First-principles data

According to DFT (r2SCAN), AlS₈Ti₂V₂ (Imm2, #44) has a bulk modulus B0 of 71 GPa.
According to r2SCAN+rVV10, Ba₃Se₇Zr₂ (I4/mmm, #139) has a conduction-band effective mass of 0.25 mₑ.
At the r2SCAN+rVV10 level, Rb3P (P63/mmc) shows an energy above hull (E_hull) of 0.0 meV/atom, a cohesive energy (E_coh) of 1.81 eV per atom and a crystal density of 3.03 g cm⁻³.
According to DFT (r2SCAN), Au₃Ca₄Rh (R3̄m, #166) has a DOS(EF) of 0.51 per eV per atom.